Computed values

With r2SCAN, we obtain for trigonal Sr2GeSe3 [P-3m1, No. 164] a volume of 28.2 Å³ per atom.

Calculations on hexagonal SnBeSe2 [P6_3mc, No. 186] with r2SCAN+rVV10 yield a volume of 23.5 Å³ per atom.

Calculations on tetragonal K2CdSnS4 [I-42m, No. 121] (at 1.5 GPa) with PBEsol yield a volume of 23.5 Å³ per atom.

With r2SCAN+rVV10, we obtain for tetragonal LaScCo4Ni2C2 [I4/mmm, No. 139] a volume of 11.8 Å³ per atom.

With vdW-DF2, we obtain for trigonal InAl3N2As2 [P3m1, No. 156] (+1% biaxial strain in the (11-20) plane) a volume of 19.3 Å³ per atom.

Calculations on cubic Ba2HgIn [Fm-3m, No. 225] with PET-OMAD-S (machine-learned potential) yield a volume of 35.8 Å³ per atom.

With PBEsol, we obtain for trigonal GaB2Sb3 [P3m1, No. 156] a volume of 21.0 Å³ per atom.

Calculations on trigonal PtZn2 [P-3m1, No. 164] with vdW-DF3-opt1 yield a volume of 14.4 Å³ per atom.

Calculations on tetragonal Ga2S2Se [I4_1md, No. 109] with PET-OMAD-S+D3(BJ) (machine-learned potential) yield a volume of 23.1 Å³ per atom.

Calculations on Sc4Au6CuAg [I4mm] with vdW-DF3-opt2 yield a volume of 17.8 Å³ per atom.

With LDA, we obtain for tetragonal MoPt2Ni [P4/mmm, No. 123] (remark: doubtful) a volume of 13.7 Å³ per atom.

With PBEsol, we obtain for monoclinic CdHg5Se2Te4 [Cm, No. 8] (at 3 GPa) a volume of 30.6 Å³ per atom.